Computed values

We ran HISS+SOC on a (100)-oriented surface of tetragonal HfRuPtSi2 [I-4m2] (7.9 Å thick film) and found that its workfunction is 4.84 eV.

We ran DFT-HSE06 on a (001)-oriented surface of monoclinic Zr2In [C2/m] (13.8 Å thick film) and found that its workfunction is 3.56 eV.

We ran r2SCAN+D3(BJ) on a (110)-oriented surface of tetragonal Zr2ZnIn [P4/mmm] (8.6 Å thick film) and found that its workfunction is 3.85 eV.

We ran r2SCAN+rVV10 on a two-dimensional structure of tetragonal MnCoTe2 [P-4m2] (1L) (remark: doubtful) and found that its workfunction is 4.84 eV.

When the (10-11) surface of HfNi6Si6 [P6/mmm] (3.7 Å film) is calculated with DFT-PBEsol, the workfunction is 4.96 eV.

When a two-dimensional structure of ZrSnSe4 is calculated with DFT-PBEsol (remark: doubtful), the workfunction is 5.84 eV.

We ran DFT-r2SCAN on a (010)-oriented surface of monoclinic Y6AsSe5 [C2/m] (6.0 Å thick film) and found that its workfunction is 2.56 eV.

We ran HISS on a (11-20)-oriented surface of hexagonal Mo3Ru5 [P-6m2] (6.8 Å thick film) and found that its workfunction is 4.29 eV.

When a slab cut parallel to the (100) plane of MgAgCu2 (~10 Å slab cut parallel to {110} of the tetragonal parent structure, with Pd occupying the outermost Ag sites) is calculated with DFT-PBEsol (remark: doubtful), the workfunction is 4.12 eV.

When a (100)-oriented surface of tetragonal CaZn2Al2 [I4/mmm] (8.2 Å thick film) is calculated with DFT-HSE06 (remark: doubtful), the workfunction is 3.91 eV.

We ran AM05 on the (100) surface of TiNi2Cu [Pmmn] (6.3 Å film) and found that its workfunction is 4.40 eV.

We ran WC on a (010) film of MgTiAu4 (about 9 Å thick ({001} on the underlying tetragonal axes), with Ag for the outermost Au) and found that its workfunction is 4.24 eV.

When a (010)-oriented surface of orthorhombic RbKPt2O4 [Amm2] (11.8 Å thick film) is calculated with r2SCAN+rVV10 (remark: doubtful), the workfunction is 3.75 eV.

When a (001)-oriented surface of monoclinic La4Pd2Ag5 [P2/m] (8.9 Å thick film) is calculated with HISS, the workfunction is 3.70 eV.

When a (001)-oriented surface of tetragonal Ti4PdS8 [I-4m2] (9.9 Å thick film) is calculated with DFT-PBEsol, the workfunction is 5.43 eV.

When a (11-20)-oriented surface of trigonal Zr4Sb2AsP [P-3m1] (9.6 Å thick film) is calculated with DFT-r2SCAN, the workfunction is 3.97 eV.